First-principles data

rev-vdW-DF2 run on Sb2S2Te (space group No. 12) finished: energy relative to the R-3m structure = 6.01 meV/atom
PBEsol+DMFT run on PtPd2 (space group P-3m1) finished: largest lasting moment of a d shell in the paramagnet = 0.100 μB, largest instantaneous moment of a d shell = 0.725 μB, mass enhancement of the quasiparticles = 1.121
SCAN run on HfTaAl2 (space group No. 123) (remark: doubtful) finished: mean Fermi velocity = 5.383 10⁵ m/s
PBE0 run on Cd3Se2Te (space group No. 156) finished: lowest optical phonon at the zone centre (negative if imaginary) = 20.47 cm⁻¹
LDA run on ZrCoNiZn (space group No. 216), uniaxial ε_[111] = +1%, ε_⊥ = 0 finished: calculated band gap = 0.00 eV
r2SCAN run on CaRuSn (space group No. 129) finished: density = 6.064 g/cm³, mean distance to the nearest neighbour = 2.790 Å, lattice constant a = 4.554 Å, lattice constant c = 6.862 Å, mean distance from the Ca site to its 10 nearest neighbours = 3.225 Å
r2SCANh run on Ag2SnSeSTe (space group Cc) finished: volume = 28.4 Å³ per atom
PBEsol run on CsAlSi (space group No. 187) finished: shear modulus (Hill average) = 21.29 GPa, Young's modulus (Hill average) = 52.39 GPa, elastic constant C11 = 91.92 GPa, elastic constant C12 = 31.03 GPa, elastic constant C13 = 4.60 GPa, elastic constant C33 = 50.09 GPa